Calculated properties

zinc-blende InP (F-43m), Cu on In's site by r2SCAN+rVV10 (remark: this charge state isn't settled) → Bader charge on Cu for defect charge state q = 0 0.39 e